Within rev-vdW-DF2, BaSbSi [No. 187] (in the unit cell of BaGeSi) (remark: doubtful) is found to have an avg. Fermi velocity vF of 7.027 10⁵ m/s.
Cd₄HgO₅ [No. 87] was studied in r2SCAN, where its V/N equals 13.3 A^3/atom.
Within r2SCAN, HfIrAu₂ [No. 123] is found to have a density ρ of 18.67 g/cc, a mean nearest-neighbor separation of 2.863 Å, a lattice parameter along the a axis of 4.048 Å, a unit-cell edge length c of 4.150 Å and an average nearest-neighbor distance at the 12-coordinate Au site of 2.887 Å.
AuPbAs [No. 160] was studied in r2SCAN (remark: doubtful), where its static dielectric constant κ equals 18.0.